Simulation summary

| Crystal | Symmetry | System | Method | Lowest static phonon frequency in the supercell at 300 K (SCPH, machine-learned potential) [1/cm] | Static frequency of the softest cell-doubling mode at 300 K (SCPH, machine-learned potential) [1/cm] | Anharmonicity score σ^A with quantum zero-point fluctuations at 300 K from SCPH using an MLIP | MLIP-based SCPH lattice vibrational free energy at 300 K [meV/atom] | Lowest temperature of dynamical stability from SCPH with an MLIP [K] | σ^A (300 K, SCPH, MLIP, no zero-point motion) |
|---|---|---|---|---|---|---|---|---|---|
| tetragonal Sr₂Nb₅O₉ | #123 | temperature: 300 | PET-MAD, anharmonic (SCPH), on a structure that the potential relaxed and DFT didn't | 38 | 38 | 0.22 | 20.4 | 0.0 | 0.21 |